## bare Mo(110) surface, surface Mo atom (bonded to H and 10 Mo, and to 2 C and Ru of the adsorbate; 0.1 Å above the adsorbate-free surface's top heavy atom) beside intact adsorbed (benzene)(1,3-cyclohexadiene)ruthenium, coverage 0.89 per nm²
r2SCAN+rVV10 results
remark: partly dissociated, with a bond stretched by over 18%
bond length d(Mo-H): 2.02 angstrom
min. Mo-Mo bond distance: 2.67 angstrom
largest bonded Mo–Mo distance: 3.35 angstrom
length of the shortest molybdenum–carbon bond to the adsorbate: 2.29 angstrom
largest Mo(surface)–C(adsorbate) bond distance: 2.33 angstrom
surface–adsorbate Mo–Ru bond length: 2.87 angstrom

## CH$_3$NCH$_2$* on Cu(111)
rev-vdW-DF2 results
minimum bond length from adsorbed-species nitrogen to surface copper: 2.07 angstrom
C–H bond distance in the adsorbate: 1.10 angstrom
length of the longest C-N bond within the adsorbed species: 1.46 angstrom

## the gas-phase dissociative ionization e⁻ + MoO(NMe2)2 → Mo(NMe2)2⁺ + O + 2 e⁻
r2SCAN-D4//ωB97X-D3(BJ) results
remark: not checked against measurements
0 K thermochemical threshold energy: 12.48 eV

## an extra Ru atom in amorphous HfO2, charge +2, Fermi level at mid-gap, mean over cells' lowest sites
r2SCAN+rVV10 on r2SCAN geometries results
remark: not checked against measurements; a learned potential made the glass
solution energy with bulk ruthenium as the reference state: 2.49 eV
solution energy with a gas-phase Ru atom as reference: -4.18 eV

## Ir in Fm-3m, free-standing 0.84 nm diameter [100] nanowire, 15 atoms per repeat, 300 K, current along the wire
RPBE on rescaled r2SCAN geometries results
remark: not checked against measurements; the relaxation wasn't fully converged; functionals differ widely on its moments
G$_{ball}$ (ΔE$_F$ = -0.2 eV): 6.94 G₀
G$_{ball}$ (ΔE$_F$ = -0.1 eV): 8.70 G₀
G$_{ball}$ (ΔE$_F$ = +0.1 eV): 8.36 G₀
G$_{ball}$ (ΔE$_F$ = +0.2 eV): 8.99 G₀

## SiH$_2$OC(CH$_3$)(CHC(CH$_3$)(O))(a) → SiHOC(CH$_3$)(CHC(CH$_3$)(O))(a) + H(a) on NiSi (111) with Ni/Si termination
harmonic transition-state theory on rev-vdW-DF2 results
remark: this method missed its lab check on barriers; the barrier may be too low, as DFT didn't follow the whole path
base-10 logarithm of the forward reaction rate constant in s⁻¹ at 200 °C: 8.2
base-10 logarithm of the forward reaction rate constant in s⁻¹ at 300 °C: 9.0
base-10 logarithm of the forward reaction rate constant in s⁻¹ at 400 °C: 9.6
log₁₀(k_−1/s⁻¹), reverse step, per site with θ = 1 for each reacting adsorbate, T = 300 °C: 5.4

## CH$_3$CH(CH$_2$)NCHCNC(CH$_2$)CH$_3$* on the Ni-terminated δ-Ni$_2$Si(100) surface (axes b < a < c)
RPBE//rev-vdW-DF2 results
remark: the same calculation in rev-vdW-DF2 missed its lab check
ΔE$_f$ (vs. CH$_4$(g), NH$_3$(g), H$_2$(g)): 11.33 eV

## a-SiO$_2$ with a surface OH coverage of 4.1 per nm², reaction O-[C4H12NSi]* + Hf(NMe2)4 → O-Hf(NMe2)3* + [C4H12NSi]NMe2 (Hf(NMe2)4 = tetrakis(dimethylamido)hafnium) at a full inhibitor layer of bis(dimethylamino)dimethylsilane (bound by SiMe2(NMe2)2 + H* → SiC4H12N* + C2H7N; 2.1 per nm²), 1.45 nm² cell, gas at 10 Pa
transition-state theory on HSE06-D3(BJ)//r2SCAN+rVV10 results
remark: not checked against measurements; one patch of a glass that a learned potential made; the slab has a lower form; with estimated vibrations
log k (base 10, k in s⁻¹) for the surface reaction from the adsorbed state at 250 °C: -10.2

## P at the (21-31) twin boundary in hcp Ru, one solute atom per 0.93 nm²
r2SCAN meta-GGA results
remark: only its sign was checked against measurements; the host has moments that may be an artifact
effect of solute on work of separation, per solute atom, Rice-Wang (positive = cohesion-enhancing, negative = embrittling), ground-state solute site on either fracture surface: -1.35 eV
ΔW$_{sep}$ per unit area with the solute on its preferred fracture surface, at the most stable site: -0.23 J m-2

## hydroxylated monoclinic HfO$_2$(-111) with terminal OH, bridging OH and H$_2$O densities of 2.3, 2.3 and 2.3 nm⁻², respectively, etch step *Hf + *OH + HF(g) + H2O(g) → *Hf-F + H2O(g) + H2O(g) (HF turning OH into H2O, with H2O as the proton's relay), 1.31 nm² cell
r2SCAN+rVV10 results
remark: not checked against measurements; a better way to the gas may need less
energy change on desorption of both gaseous products: 1.96 eV

## Ruddlesden-Popper Sr4Ti3O10, (001) film at 0% biaxial strain, space group Cmce
r2SCAN+rVV10 results
remark: not checked against measurements; its symmetry isn't settled
O-projected weight of the valence band edge: 0.98
fractional contribution of titanium to the conduction band edge: 0.95

## aluminum silicate model compound Si(OH)$_3$-OAl(OH)$_2$(H$_2$O) undergoing H$_3$PO$_4$-facilitated Si–O hydrolysis in water, 3 further explicit waters, etchant at 1 mol/L, associative path
PBE0-D3(BJ)/SMD//B3LYP-D4 results
remark: this method missed its lab check; includes the metal's uptake of water; the metal may hold too few waters; forms with a further bridge, which can be much lower, were left out
free energy of the pre-reaction complex with respect to the isolated reactants at 25 °C: -31.9 kJ mol⁻¹
Gibbs energy of activation Δ‡G for TS1 measured from the isolated reactants (formation of the Si-O bond, 25 °C): 38.3 kJ mol⁻¹
relative free energy ΔG of the adduct IM1 at 25 °C (separated reactants taken as zero): 35.8 kJ mol⁻¹
G$_{rel}$ of intermediate 2 (adduct, 25 °C, reference: reactants at infinite separation): 43.7 kJ mol⁻¹
free energy of the third activated complex (H transfer) relative to the sum of the individual reactant free energies at 25 °C: 43.4 kJ mol⁻¹
ΔG(separated reactants → adduct IM3) at 25 °C: 43.6 kJ mol⁻¹

## otherwise hydrogen-covered silicon (001)-(2×1) surface, reaction SiHCl(g) → SiHCl* (addition to dangling bonds; the Si atom bridges the two sites) at the two atoms of one dimer (bare Si and bare Si), 2.36 nm² cell
RPBE//r2SCAN+rVV10 results
remark: not checked against measurements; one of the step's bonds has already formed
adsorption energy before reaction (negative if bound): -1.24 eV

## O⁻ + Hf channel in DEA to gaseous HfO
PBE0-D3(BJ)//ωB97X-D3(BJ) results
remark: not checked against measurements; includes a large, rough spin-orbit shift; an atom's spin-orbit lowering may be too small
0 K thermochemical threshold energy: 6.79 eV

## amorphous Si2N2O, reaction Si-N + H2 → Si-H + H-N of one molecule with one Si-N bond, at one 1.77 Å bond picked for a low transition state, with the attacked Si bonded to 4 N, and the leaving N to 3 Si at angles of 120° and 132° to the bond
transition-state theory on r2SCAN+rVV10 results
remark: not checked against measurements; a learned potential made the glass; other bonds change too; the highest of 2 saddles; rough, as the saddle's unstable mode wasn't resolved; no tunnelling or back reaction
log10 of the pre-exponential factor in s⁻¹ at 25 °C, including the zero-point contribution: 10.2
log10 of the rate constant in s⁻¹ from the pre-reaction complex at 400 °C: 5.9
decadic logarithm of the rate in s⁻¹, normalised per bond, with the dissolved molecules in equilibrium with 1 bar of gas at 400 °C: -4.4
log10 of the pre-exponential factor in s⁻¹ at 400 °C, including the zero-point contribution: 11.0
log10 of the rate constant in s⁻¹ from the pre-reaction complex at 900 °C: 8.2
decadic logarithm of the rate in s⁻¹, normalised per bond, with the dissolved molecules in equilibrium with 1 bar of gas at 900 °C: 0.1

## non-crystalline In–Ga–Zn oxide with [In]:[Ga]:[Zn] = 1:3:2, Ga atom (neighbours O at 1.77, 1.80 and 1.81 Å; nearest metal Ga at 2.83 Å; 2.32 Å from the defect) at an O vacancy (charge +2; the missing O was bonded to 2 Ga and 1 Zn; nearest metals Ga at 2.3 Å, Zn at 2.7 Å, Ga at 3.2 Å, Ga at 3.4 Å and Zn at 3.5 Å)
r2SCAN meta-GGA results
remark: not checked against measurements; a learned potential made the glass; without the cell's charged background, about 0.2 eV higher per unit of positive charge; with the core hole its sign may differ
Ga 1s binding energy shift in the initial-state approximation, relative to the Ga mean in the pristine film: 0.86 eV
Ga 1s binding energy shift without final-state effects, relative to the same atom in the absence of the defect: 1.17 eV

## the first transition state in the aqueous cleavage of the Hf-O bond of Hf(OH)3-OHf(OH)3 (a cluster model of HfO2) by HF2⁻ with NH4⁺, 3 further explicit waters, etchant at 1 mol/L, its parts already together, a path on which the metal first binds the new group; at this point: Hf-F forms
B3LYP-D4/C-PCM results
Hf-O bond distance (bond to the leaving group): 2.117 angstrom
abs(ν$_{imag}$): 77 cm^-1
hafnium–fluorine separation along the forming bond: 3.125 angstrom
forming bond–leaving group bond angle: 71 deg

## wz-GaN:Sr,Zr with 12.5% Sr and 12.5% Zr as percentages of all cation sites, stress-free, one quasi-random Ga36Sr6Zr6N48 cell
r2SCAN meta-GGA results
remark: not checked against measurements
electromechanical coupling coefficient k_t²: 2.6 %

## the intermediate in the aqueous cleavage of the Si-O bond of Si(NH2)3-OSiH3 (a cluster model of silicon oxynitride) by F⁻, 3 further explicit waters, etchant at 1 mol/L, associative path; at this point: adduct
ωB97M-V/SMD//B3LYP-D4 results
Si-O Wiberg bond order (bond to the leaving group): 0.52
q$_{IAO}$(central Si): 1.79 e
leaving O atom charge (IAO): -1.05 e
bond order (Wiberg) of the new Si–F linkage: 0.43

## Ru$_2$YSi$_2$ in I4/mmm
RPBE results
remark: not checked against measurements
a-axis Drude plasma energy squared: 16.2 eV²
c-axis Drude plasma energy squared: 28.0 eV²

## gas-phase reaction HfFCl3 → HfFCl2 + Cl
CCSD(T)//PBE0-D3(BJ) results
remark: not checked against measurements
BDE_298: 503.8 kJ mol⁻¹

## InGaZnO$_4$ (amorphous, quench rate = 270 K/ps), O atom (neighbours Ga at 1.80 Å (which has 4 O), Zn at 1.94 Å (4 O), Zn at 1.96 Å (4 O); 2.43 Å from the defect) at interstitial H (charge 0; as H on metal; nearest metals Zn at 1.8 Å, Ga at 2.3 Å, Zn at 2.4 Å, Ga at 2.5 Å and Ga at 3.3 Å)
LAK on r2SCAN geometries results
remark: a learned potential made the glass; the structure isn't a minimum in HSE06; this form is never the stable one in HSE06
isotropic hyperfine interaction constant of the ¹⁷O nucleus: -36.6 MHz
¹⁷O hyperfine coupling A$_{xx}$ (smallest-magnitude principal value): -22.0 MHz
¹⁷O hyperfine tensor eigenvalue of second-largest magnitude: -22.2 MHz
¹⁷O hyperfine tensor eigenvalue of greatest magnitude: -65.6 MHz

## the gas-phase dissociation Si(SiCl3)Cl → Si(SiCl3) + Cl
B2GP-PLYP-D3(BJ)//ωB97X-D3(BJ) results
remark: not checked against measurements
D_0: 4.18 eV

## bare, unpassivated (100) TiN, Ga atom (bonded to 3 C, and to N of the surface) of intact adsorbed GaEt3, coverage 0.86 per nm²
r2SCAN ΔSCF on r2SCAN+rVV10 geometries results
remark: its lab check passed, but had no case like this; its calibration, in a metal, may not carry over; the hole is probably overscreened in this small cell
Ga 2p3/2 binding energy (referenced to the Fermi level, calibrated to one measured line): 1117.34 eV

## L12 Al3Sc in Pm-3m, S on Sc's site
RPBE results
remark: not checked against measurements
P$_{min}$, lowest principal value of the elastic dipole tensor P$_{ij}$ (P > 0 for expansion): -0.5 eV
intermediate principal elastic dipole component (sign convention: positive = expansive): 5.7 eV
highest principal component of the elastic dipole tensor, P$_{max}$ (positive for expansion of the host): 5.7 eV

## polar tetragonal (P4mm) KNbO$_3$(001) slab between the (001) faces of two short-circuited aluminum electrodes, 17 cation planes thick, ending in KO, fcc Al strained to fit the film, abrupt single-domain model
r2SCAN+rVV10 results
remark: not checked against measurements; an electrode reconstructed; sensitive to the k-mesh; carriers spilled into the film in r2SCAN+rVV10, so barriers and fields reflect a pinned band edge, not the interface
out-of-plane electric field E$_z$ inside the film (negative if antiparallel to P): -0.8 MV/cm

## gas-phase ion-pair formation e⁻ + Ga(NMe2)3 → Ga(NMe2)2⁺ + NMe2⁻ + e⁻
PBE0-D3(BJ)//ωB97X-D3(BJ) results
remark: not checked against measurements
0 K thermochemical threshold energy: 8.83 eV

## CH$_3$Cl/t-MoSi$_2$(112) (Si-terminated)
rev-vdW-DF2 results
length of the longest C-H bond within the adsorbed species: 1.10 angstrom
C–Cl bond distance in the adsorbate: 1.80 angstrom

## amorphous Si$_3$N$_4$ surface with 4.3 NH$_2$ nm⁻² and 4.3 NH nm⁻², reaction Hacac → acac* + H* (by O-H scission, opening one of the surface's Si-N bonds; Hacac = acetylacetone (enol)), 1.16 nm² cell, gas at 10 Pa
transition-state theory on ωB97M-V//r2SCAN+rVV10 results
remark: r2SCAN+rVV10 missed its lab check on sticking probabilities; its edge-sharing tetrahedra may be unusually reactive; one patch of a glass that a learned potential made; the product can fall back, so it assumes a further step that takes 1 s; the slab has a lower form; with estimated vibrations
log10 of net reaction events per site per second at 150 °C, disregarding competing reactions: -6.0
log10 of net reaction events per site per second at 250 °C, disregarding competing reactions: -7.6
log10 of net reaction events per site per second at 350 °C, disregarding competing reactions: -8.8
log10 of net reaction events per site per second at 450 °C, disregarding competing reactions: -9.6

## Se-site NO substitutional in a freestanding trigonal-prismatic (2H) WSe$_2$ monolayer
HSE06 hybrid DFT results
remark: a charge is only barely stable; such values missed their lab check
(0/+) defect level above the top of the valence band: 0.09 eV
(0/+) defect level below the bottom of the conduction band: 1.99 eV
vacuum-referenced (+1/0) charge transition level: -5.38 eV

## gas-phase dissociative ionization e⁻ + Rh(Me-amd)(C2H4) → Rh(C2H4) + Me-amd⁺ (rearranged) + 2 e⁻, Me-amd: N,N'-dimethylacetamidinato
PBE0-D3(BJ)//ωB97X-D3(BJ) results
remark: not checked against measurements
0 K thermochemical threshold energy: 11.21 eV

## substitutional Si on the Al site of the Σ9(221)[1-10] symmetric tilt grain boundary in CsCl-type RuAl, 3.75 solute atoms per nm²
r2SCAN + Landauer transport results
remark: this method missed its lab check on pure metals' clean boundaries; may not be converged
solute-induced increase in specific grain boundary resistance: 0.010 fΩ m²
specific resistance: 0.860 fΩ m²
mean electron reflectance: 54.2 %
Landauer G/A: 0.6308 ×10¹⁵ S/m²